Calculations on C$_{14}$H$_8$Se$_2$ (P2$_1$/c) (ε$_{biax}$ = -1% in the (100) plane) with r2SCAN+D3(BJ) yield a theoretical VBM–CBM gap of 2.52 eV.

With PBEsol, we obtain for Hg$_2$GeSe$_4$ (I$\bar{4}$2m) a lowest photon energy hν with α ≥ 10 μm⁻¹ of 1.817 eV, a reflectance R at λ = 589 nm of 38.59 %, a n at 589 nm of 3.929, a 589 nm extinction coefficient of 1.138, a n at 193 nm of 1.886 and a 193 nm extinction coefficient of 1.953.

With r2SCAN, we obtain for MgScAl$_6$ (P4/mmm) an electronic density of states near the Fermi level (within about 0.2 eV) of 0.360 states/eV per atom.

Calculations on CdZn$_6$S$_7$ (R3m) with Stillinger-Weber (force field) yield an atomic volume of 20.4 Å³/atom.

With LDA, we obtain for W$_3$Ir (Pm$\bar{3}$n) an electronic density of states near the Fermi level (within about 0.2 eV) of 0.972 states/eV per atom.

Calculations on AgAlGeO$_4$ (I$\bar{4}$) (ε$_{biax}$ = +1.2% in the (001) plane) with PBEsol yield a directionally averaged hole effective mass (harmonic mean) of 4.314 m₀, a strain energy E$_s$ of 0.885 meV atom⁻¹ and a direction-averaged in-plane stress σ$_{ip}$ (positive for tension) of 0.928 GPa.

With PBEsol, we obtain for Y2SnN (P63/mmc) an atomic volume of 20.2 Å³/atom.

Calculations on PdCu$_2$Cd$_2$ (R$\bar{3}$m) with PBEsol (remark: without LO-TO splitting) yield a highest optical phonon frequency at Γ of 191 cm^-1.

Calculations on ordered NbSn$_{1.5}$Ge$_{0.5}$ (Fdd2) (uniaxial strain ε = +2.4% along [001]) with BEEF-vdW yield an electronic density of states near the Fermi level (within about 0.4 eV) of 0.538 states/eV per atom.

Calculations on PuRh$_2$Si$_2$ (I4/mmm) with TASK (remark: not the ground state) yield a theoretical VBM–CBM gap of 0.00 eV.

Calculations on C$_4$H$_{10}$N$_2$S$_4$ (P2$_1$/c) (pressure: 2 GPa) with rVV10 yield a lowest q = 0 optical phonon frequency ν$_{opt}$ (minus sign if imaginary) of 43.19 cm^-1.

With SG4, we obtain for Y4N2STe2 (C2/m) a directionally averaged hole effective mass (harmonic mean) of 0.339 m₀.

With GFN1-xTB (tight binding), we obtain for TaWMo2S8 (Cm) (-3.6% biaxial strain in the (100) plane, other dimensions held) an electronic density of states near the Fermi level (within about 0.4 eV) of 0.371 states/eV per atom, a strain energy E$_s$ of 31.32 meV atom⁻¹ and a direction-averaged in-plane stress σ$_{ip}$ (positive for tension) of -8.811 GPa.

With r2SCAN, we obtain for LiAgCu4Ga2S8 (Amm2) (+2% biaxial strain in the (010) plane) a lattice parameter a of 7.788 angstrom, a lattice parameter b of 7.480 angstrom, a lattice parameter c of 10.54 angstrom, a density of 4.136 g/cm³, a mean distance to the closest neighbouring atom of 2.291 angstrom and a distance from gallium to the closest atom in its first coordination shell of 2.268 angstrom.

Calculations on zincblende MgTe with RPA@r2SCAN yield a structural energy difference relative to the P$\bar{3}$m1 form of -75.21 meV atom⁻¹.

With PET-OMat-S (machine-learned potential), we obtain for Ti$_2$ReGa$_2$ (P4/mbm) an atomic volume of 15.4 Å³/atom.

Calculations on MnTe (P6$_3$/mmc) with LDA yield an electronic density of states near the Fermi level (within about 0.2 eV) of 0.570 states/eV per atom, an average electron speed at the Fermi level of 2.673 10⁵ m/s and a highest spin moment of any atom of 3.494 Bohr magnetons. In experiments on it, the ordered moment is 5 μB (NiAs type, for Mn).

Calculations on In$_4$Ga$_3$P$_5$Sb$_2$ (R3m) with r2SCAN yield an atomic volume of 21.1 Å³/atom.

With r2SCAN, we obtain for Ba4Pt2AuZn (P-6m2) a ΔH$_f$ of -0.65 eV per atom.

With SCAN, we obtain for VNbO4 (P21/m) a highest spin moment of any atom of 1.616 Bohr magnetons.

Calculations on MnFeGe (Pmmn) with MACE-MPA-0 (machine-learned potential) yield a lowest q = 0 optical phonon frequency ν$_{opt}$ (minus sign if imaginary) of 74.63 cm^-1.

With r2SCAN, we obtain for ordered SnS$_{0.25}$Se$_{0.75}$ (C2/m) a ΔH$_f$ of -0.40 eV per atom.

Calculations on BaCd4GeSi2 (P4/mmm) with SevenNet-0 (machine-learned potential) yield a ΔH$_f$ of -0.18 eV per atom.

With PBEsol, we obtain for LiNbRhTl (F$\bar{4}$3m) an elastic modulus C$_{44}$ of 80.11 GPa, a ν$_H$ of 0.331, a polycrystalline P-wave velocity of 4.601 km s⁻¹, a v$_t$ (polycrystal) of 2.314 km s⁻¹ and an elastic Debye temperature θ$_D$ of 307.9 K.